* Al4C2SeS (space group I-4), Zn on Al's site: the study of a defect (r²SCAN, along one configuration coordinate) FWHM of the defect emission band at 300 K 0.35 eV, HR factor of the defect 6.4
* quadruple perovskite SrCu₃Sn₄O₁₂: r²SCAN, Reuss's bound at 300 K bulk modulus (Reuss bound) at 300 K calculated with r²SCAN 191.1 GPa